First-principles data

With r2SCAN, we obtain for palladium platinum cadmium selenide (Pd₂PtCd₂Se₈) (space group C2/m) an atomic volume of 23.5 Å3/atom.